Calculated properties

Task: estimate the PBE result for K₂IF in No. 123 (remark: doubtful: the cell and its end members may not have kept one structure).
Answer: ΔH_mix relative to KI (Fm3̄m) and KF (Fm3̄m) 247.1 meV/atom